In experiments on MoB2 (hexagonal, P6/mmm), the density is 7.8 g/cm³. With DFT-r2SCAN, we obtain for MoB2 (P63/mmc, hexagonal) a lattice constant a of 3.015 Å, a lattice constant c of 13.94 Å, a density of 7.117 g/cm³, a mean distance to the nearest neighbour of 1.936 Å, a shortest distance from Mo to its first shell of neighbours of 2.217 Å and a longest distance from Mo to its first shell of neighbours of 2.354 Å.